| crystal | case | method | remark | Eb/n relative to isolated adatoms (positive = attractive) [eV] | detachment energy of one atom to an isolated adatom [eV] | E/atom above the bulk metal [eV] |
|---|---|---|---|---|---|---|
| a 3-atom Pt cluster on Cu(111) | lowest form found, unreacted with the surface | PBEsol | the same calculation in r2SCAN+rVV10 missed its lab check | 0.49 | 0.92 | 1.00 |